Calculated properties

HfZr2TiO8 in Pm, neutral Zr vacancy (site 1 of 2), 24-atom cell, from the pure elements | DFT (PBE) | defect formation energy: 13.73 eV
NiRuSi4 in P4/mmm, (101) slab, t_film = 12.8 Å | DFT (PBE) | density of states within about 0.2 eV of the Fermi level: 0.353 states/eV per atom
theta-Al2O3 in C2/m, (100) surface, 17.4 Å film | DFT (PBE) | ionization energy: 6.82 eV
GaScN2 in P3m1, (11-20) slab, t_film = 10.1 Å | HSE06 hybrid DFT | calculated band gap: 2.93 eV
Ga3PAsSb in P3m1 | DFT-LDA (remark: doubtful: it includes the strain energy of another functional's geometry) | energy of formation: -0.21 eV/atom
Ag3Li in P63/mmc, neutral Li_i defect, 24-atom simulation cell, +3% equibiaxial strain parallel to (0001) | DFT (PBEsol) | largest shift of a host atom: 0.983 Å
In5PAs4 in Cm, Ga_In defect (site 2 of 5), substituted fraction x = 1/15 | PET-OMAD-S+D3(BJ) (machine-learned potential) | substitution energy: -0.23 eV
SnHf3S8 in P-3m1, neutral V_Hf defect (site 2 of 2), supercell size: 36 atoms | PBE+D3(BJ) | mean outward shift of the defect site's first shell of neighbours: -0.118 Å | largest shift of a host atom: 0.124 Å
Zr2Hf3N5 in C2/m | PET-MAD-S 1.6 (machine-learned potential) | shear modulus (Hill average): 132.7 GPa | Young's modulus (Hill average): 331.0 GPa | Poisson's ratio (Hill average): 0.248 | longitudinal speed of sound in a polycrystal: 5.984 km/s | transverse speed of sound in a polycrystal: 3.466 km/s | elastic Debye temperature: 502.4 K
Mg3Ca2Si in R-3m, Al_Si defect, substituted fraction x = 1/4 | DFT (PBE) | lattice constant a: 5.968 Å | lattice constant c: 14.74 Å | mean distance from the doped site to its 6 nearest neighbours: 3.033 Å | change in volume per atom: 1.378 %
MnSeO3 in Pnma, (100) slab, t_film = 12.0 Å | DFT (PBEsol) (remark: not the ground state) | surface energy: 0.48 J/m2
AlInZnO4 in R3m, (11-20) slab, t_film = 6.6 Å | PET-MAD-S 1.6 (machine-learned potential) | surface energy: 1.28 J/m2